Computed values

| compound | space group | case | theory | remark | result |
|---|---|---|---|---|---|
| Pca2₁ HfO₂ with 6.25% La on cation sites, compensated by vacancies on 1.56% of O sites | - | (001) film with ε_xx = ε_yy = -3% in the film plane, one Hf₃₀La₂O₆₃ SQS supercell, homogeneous reversal, former spacer layers carrying the polarization afterwards and former polar layers acting as spacers | r²SCAN+rVV10 | not checked against measurements | switching barrier 89.8 meV per formula unit; energy of the reversed state relative to the start, with the dopants left in place 48.6 meV per formula unit; spontaneous polarization (half the charge switched along c) 58.9 μC/cm² |
| ordered Ga₀.₁₂₅Al₀.₈₇₅N | Cm, no. 8 | palladium-for-gallium substitution (Pd_Ga), alloy with ordered site occupancies | r²SCAN | the spin is unsure | unpaired electrons (charge +2) 1; unpaired electrons (charge +1) 2; unpaired electrons (charge 0) 3; unpaired electrons (charge -1) 2; unpaired electrons (charge -2) 1; unpaired electrons (charge -3) 0.0 |
| β-ZrF₄ (1̄11) surface | - | reaction Zr(NMe2)3* + F* + Ga(NMe2)3(g) → Zr(NMe2)4* + GaF(NMe2)2(g) at a top Zr atom (originally bonded to 6 F), surface unit cell of 1.80 nm² | ωB97M-V//r²SCAN+rVV10 | not checked against measurements; a state may be metastable | reaction energy of the ligand's uptake 0.61 eV |
| clean (0001) surface of β-Si₃N₄ | - | surface Si atom (bonded to 3 N, and to N of the adsorbate; 0.2 Å below the adsorbate-free surface's top heavy atom; one of 2 alike) beside intact adsorbed HfCp(NMe2)3, surface coverage 0.67 nm⁻² | PBEsol ΔSCF on r²SCAN+rVV10 geometries | its lab check passed, but had no case like this; the surface is metastable, as it has a lower form; partly dissociated, with a bond stretched by over 18%; at best metastable, as a reacted form is lower | core-level Si 2p3/2 binding energy (from the vacuum level of the adsorbate-free surface, calibrated to one measured line) 106.87 eV; core-level Si 2p3/2 binding-energy shift (relative to the substrate's own line) 0.14 eV |
| single N adatom on clean InP(110) | - | - | rev-vdW-DF2 | the same calculation in r2SCAN+rVV10 missed its lab check on barriers; a lower site may have been missed; the adatom is metastable, as it's lower once it enters or rearranges the surface; it may sink or react before it hops | hopping diffusion barrier in the easiest direction 1.129 eV; hopping diffusion barrier in the second easiest direction 2.362 eV |
| Si₀.₅Ge₀.₅(100) 2×1 with a single F bonded to each dimer atom | - | etch step (*Si)SiF3 + F2(g) → *SiF + SiF4(g) (F2 breaking the last Si-Si back bond; once the site has reacted with 2 F2), starting bonds around one Si of the site, in Å: r(Si–F) = 1.56, 1.59 and 1.60, r(Si–Si) = 2.34, lateral cell area 1.22 nm² | r²SCAN+rVV10 | not checked against measurements; one random arrangement of the alloy | adsorption energy before reaction (negative if bound) -0.23 eV |
| tetragonal polymorph of Hf₀.₅Zr₀.₅O₂ (P42/nmc) with 6.25% of its cation sites taken by Ba and 12.5% by Nb | - | fully relaxed Hf₁₃Zr₁₃Nb₄Ba₂O₆₄ supercell, one special quasi-random structure | HSE | not checked against measurements; the tetragonal cell is distorted, and is tetragonal only on average | shortest edge of the pseudocubic cell 5.090 Å; middle edge of the pseudocubic cell 5.200 Å; longest edge of the pseudocubic cell 5.447 Å |
| wurtzite gallium mononitride | P6₃mc, no. 186 | aluminum-nitrogen pair (Al_Ga–Nᵢ), charge 0, C1 symmetry, local vibrational mode: the highest of 6, mainly a stretch of N-N | HSE06 at r²SCAN's lattice | - | harmonic wavenumber 1312 cm-1 |
| sulfur ingress at the (110) face of niobium | - | S at 1.6 at./nm², from its strongest binding site on the surface to its strongest within 2.15 Å below it | r²SCAN+rVV10 on rescaled rev-vdW-DF2 geometries | not checked against measurements | overall barrier (without zero-point energy) 2.69 eV |
| AB-type thermal ALD process for NiSi₂ on Si-terminated NiSi₂(111) (A = Ni(iPr-dad)2, B = Si₃H₈) | - | doses: 10 Pa for 2 s then 100 Pa for 10 s, with 5 s purges, iPr-dad: 1,4-diisopropyl-1,4-diazabutadiene | a mean-field microkinetic model on optB88-vdW//rev-vdW-DF2 (worse than guessing on published processes) | this model missed its lab check; growth from the precursor alone may be false; the model has no sink for the precursor's carbon, so any that stays limits growth; no growth of NiSi2, with solid Si3N4 favoured; that may be false, as this functional puts deposition too far uphill | net Ni growth per cycle (200 °C) 0.0053 atoms/nm²; net Si growth per cycle (200 °C) 0.011 atoms/nm² |
| Ni_ad on free-standing ML GaTe | - | - | HSE | the same atoms are lower as another defect; such values missed their lab check | transition level above valence band (+1/0) 0.81 eV; transition level below conduction band (+1/0) 1.36 eV; transition level relative to the vacuum level (+1/0) -4.92 eV; transition level above valence band (0/-1) 2.30 eV; transition level below conduction band (0/-1) -0.13 eV; transition level relative to the vacuum level (0/-1) -3.43 eV |
| Sb2Te3 | - | recoiling Te atom, tetradymite structure, bonded to 3 Sb, 140-atom cell at 0 K, at r2SCAN+rVV10's lattice, kicked along [0.09 0.91 -1 0.08], 16° from pointing at a bonded neighbour, on a line that passes 0.8 Å from the Sb atom 2.9 Å ahead, one trajectory after a recoil of 17.2 eV | r²SCAN | not checked against measurements | energy stored in the relaxed damage 1.11 eV |
| amorphous In-Ga-Zn oxide (In:Ga:Zn = 4:1:1) | - | In atom (bonded to 5 O; 3.87 Å from the defect) at interstitial H (charge +1; as a hydroxyl; nearest metals Zn at 2.3 Å, Ga at 2.5 Å, In at 2.6 Å, In at 3.4 Å and In at 3.4 Å) | LAK on r²SCAN geometries | such values missed their lab check, which had only other elements; a learned potential made the glass; includes a lasting rearrangement of the glass | quadrupole coupling C_Q of ¹¹⁵In 188 MHz |
| N/Al(100) with 6.3 N atoms nm⁻² adsorbed on the originally clean surface | - | reaction N(g) → N(surface), surface unit cell of 1.27 nm² | r²SCAN+rVV10 | this method missed its lab check; a rebuilt layer, which a real surface needn't reach | mean reaction energy (from zero up to this coverage) -6.76 eV |
| amorphous SiOCN with 11% H (modelled as Si40O40N18C10H14) | - | reaction Si-O + CH3OH → Si-OCH3 + H-O of one molecule with one Si-O bond, at one 1.63 Å bond picked for a low transition state, with the attacked Si bonded to 4 O, and the leaving O to 2 Si at an angle of 144° to the bond | transition-state theory on r²SCAN+rVV10 | not checked against measurements; the glass is a bond-switching model; no tunnelling or back reaction | log10 of the prefactor in s⁻¹ (including the zero-point term, 900 °C) 11.9 |
| w-aluminium nitride | - | hafnium-oxygen pair (Hf_Al–O_N), charge -1, spin 1/2, about Cs symmetry, nucleus: N with 4 Al at 1.87 to 1.94 Å, 4.12 Å from the atom with the most spin, mean of 2 alike | r²SCAN on HSE06 geometries | in a test radical the isotropic part was over 25% off the all-electron value | isotropic ¹⁴N hyperfine coupling a 6.82 MHz; axial ¹⁴N hyperfine coupling b (A∥ = a + 2b) 0.90 MHz |
| the gas-phase protolysis MnCp2 + HBr → MnCpBr + CpH | - | - | ωB97X-D3(BJ) | a ground state's spin is unsure | Mn-C distance (reacting bond in the first reactant) 2.39 Å; Mn-C Mayer bond order (reacting bond in the first reactant) 1.41; Hirshfeld charge on the Mn in the first reactant 0.37 e |
| trinickel silicide | Pm3̄m, no. 221 | Ge in solid solution, Δμ_i ≤ 0 and vacancy E_f ≥ 0 as the only bounds on the rich limits, no limits from other compounds | r²SCAN | this method missed its lab check; this route is in doubt | equilibrium activation energy of diffusion by Ni vacancies, from its most stable site (Ni-rich) 4.04 eV; equilibrium activation energy of diffusion by Ni vacancies, from its most stable site (Si-rich) 1.80 eV |
| ceria (CeO2) | - | Ag on Ce's site | r²SCAN with HSE06 band edges | less sure for a partly filled d or f shell; r2SCAN misplaces the host's 4f levels; a charge may not be stable; the host's gap may be too narrow | transition level above valence band (-1/-2) 1.91 eV; transition level below conduction band (-1/-2) 1.72 eV; transition level above valence band (-2/-3) 1.98 eV; transition level below conduction band (-2/-3) 1.65 eV |
| a-InZnO (In:Zn = 2:1) | - | In atom (bonded to 5 O and 1 H; to 6 O without the defect; 1.86 Å from the defect) at interstitial H (charge -1; as H on metal; nearest metals Zn at 1.7 Å, In at 1.9 Å, In at 2.7 Å, In at 3.1 Å and In at 3.2 Å) | r²SCAN | such values missed their lab check, which had only other elements; a learned potential made the glass; usually not the lowest form at this charge | quadrupole coupling C_Q of ¹¹⁵In 177 MHz; field-gradient asymmetry η 0.72 |
| Ce-alloyed polar Pca2₁ HfO₂ with Ce on 12.5% of cation sites | - | (111) thin film, in-plane biaxial strain 0%, one Hf₂₈Ce₄O₆₄ quasirandom supercell, homogeneous ferroelectric switching with the path passing through the tetragonal polymorph | LDA | not checked against measurements | switching barrier 50.3 meV per formula unit; energy of the reversed state relative to the start, with the dopants left in place 3.7 meV per formula unit; spontaneous polarization (half the charge switched along c) 50.6 μC/cm² |
| layered hexagonal (held flat) GaN with Zn on 4.17% of the cation sites and Sn on 4.17% of the cation sites | - | stress-free, one quasi-random Ga44Zn2Sn2N48 cell | HSE06 on r²SCAN+rVV10 geometries | not checked against measurements | highest filled level relative to the wurtzite phase's (aligned at the anions) 0.37 eV; lowest empty level relative to the wurtzite phase's (aligned at the anions) 0.01 eV |
| bixbyite In2O3 | Ia-3 | Mg on In's site next to Sn on In's site, charge +1, spin 1/2, on the In site with 6 O at a mean 2.18 Å and the In site with 6 O at a mean 2.19 Å, about C1 symmetry, nucleus: In with 6 O at 2.13 to 2.27 Å, 4.64 Å from the atom with the most spin | r²SCAN on HSE06 geometries | - | quadrupole coupling eQVzz/h of ¹¹⁵In 83.9 MHz; net spin on the atom (in its Voronoi cell) 0.002 electrons |
| H-terminated Si(111) with 7.8 H per nm² replaced by F | - | one impact of a neutral 50 eV Ar atom, incident at 0° to the surface normal, trajectory 1.72 Å from F (height 1.6 Å above the top) and 1.72 Å from a top-level Si, 0 K slab, snapshot at peak projectile force | RPBE on r²SCAN geometries | not checked against measurements; one trajectory, not a mean | potential energy (relative to the slab at rest and the projectile far away) 25.08 eV |